Simulation summary

[r²SCAN+rVV10] monoclinic Li2Cu2TiTe4 (space group C2/m, monoclinic): magnitude of the Ti spin magnetic moment with spin-orbit coupling = 0.36 Bohr magnetons